First-principles data

compound & system & theory & remark & result \\
\hline
bare Si(100), with buckled dimers (p(2×2)) & surface Si atom (bonded to 3 Si, and to N of the adsorbate; 0.2 Å below the adsorbate-free surface's top heavy atom) beside the adsorbed product of the step HfCp(NMe2)3 → Hf(C5H5)(NMe2)2* + NMe2*, coverage 0.85 per nm² & r2SCAN on r2SCAN+rVV10 geometries & the product may have lower forms & Bader atomic charge q(Si) in the electronic ground state 0.86 e; Bader charge on Si in the core-hole state, including the charge of the hole -0.29 e \\
β-Si3N4(0001) surface with 6.0 NH2 and 6.0 NH groups per nm² & Si atom (in C2H9N2Si; bonded to H and 2 N, and to N of the surface) of the adsorbed product of the step N-SiH(NMe2)2* + NH3 → N-SiH(NH2)(NMe2)* + HNMe2 (earlier: SiH(NMe2)3 binds at N-H and loses NMe2 as HNMe2), 0.67 nm⁻² coverage & r2SCAN on r2SCAN+rVV10 geometries & the product may have lower forms & Bader atomic charge q(Si) in the electronic ground state 2.99 e; Bader charge on Si in the core-hole state, including the charge of the hole 2.79 e; number of electrons gained by the adsorbate on core-hole formation from Bader analysis, which overestimates the charge transfer 0.31 \\
α-cristobalite SiO2(101) surface with 4.9 single silanol groups per nm² & Si atom (in a molecule with no bond to the surface; bonded to N and 3 C) of intact adsorbed SiMe3(NMe2), 0.61 nm⁻² coverage & r2SCAN on r2SCAN+rVV10 geometries & - & Bader atomic charge q(Si) in the electronic ground state 2.85 e; Bader charge on Si in the core-hole state, including the charge of the hole 2.06 e; number of electrons gained by the adsorbate on core-hole formation from Bader analysis, which overestimates the charge transfer 0.06 \\